First-principles data

Within r2SCAN on r2SCAN+rVV10 geometries, intact adsorbed CO2 on hydroxylated monoclinic ZrO2(-111) surface (4.5 bridging OH/nm²) (θ = 0.75 nm⁻²) (remark: a bond of the surface opens) is found to have a vacuum level with the adsorbate relative to that of the adsorbate-free surface of 0.39 eV. Reacted InMe3 (split into C2H6In (on F and O) and CH3 (on Zn)) on fluorinated wurtzite ZnO(10-10) with 11.9 F per nm² (θ = 0.75 nm⁻²) was studied in r2SCAN on r2SCAN+rVV10 geometries (remark: the surface is metastable, as it has a lower form; other products may be lower), where its vacuum level with the adsorbate relative to that of the adsorbate-free surface equals -0.89 eV. The adsorbed product of the step O-H* + VO(OiPr)3 → O-VO(OiPr)2* + iPrOH on hydroxylated m-HfO2(-111) with terminal and bridging OH coverages of 2.3 and 2.3 nm⁻² (θ = 0.76 nm⁻²) was studied in r2SCAN on r2SCAN+rVV10 geometries (remark: the product may have lower forms), where its vacuum level with the adsorbate relative to that of the adsorbate-free surface equals -0.21 eV. Intact adsorbed [AlMe2Cl]2 on α-cristobalite SiO2(101) with 4.9 single silanols per nm² (coverage 0.61 per nm²) was studied in r2SCAN on r2SCAN+rVV10 geometries (remark: partly dissociated, with a bond stretched by over 18%), where its vacuum level with the adsorbate relative to that of the adsorbate-free surface equals 0.14 eV.